First-principles data

Formula; Symmetry; Case; Method; Traction at a rigid opening displacement of 0.25 Å [GPa]; Traction at a rigid opening displacement of 0.45 Å [GPa]; Traction at a rigid opening displacement of 0.51 Å [GPa]; Traction at a rigid opening displacement of 0.65 Å [GPa]; Traction at a rigid opening displacement of 0.9 Å [GPa]; Traction at a rigid opening displacement of 1.4 Å [GPa]
Al; No. 225; (111) cleavage with W replacing Al atoms at the fracture plane, W areal density 3.63 nm⁻², i.e. 1 per 4 in-plane primitive cells, uncharged cell, interlayer spacing 2.30 Å at the cut; r2SCAN meta-GGA; 13.4; 16.8; 16.9; 16.2; 13.2; 7.59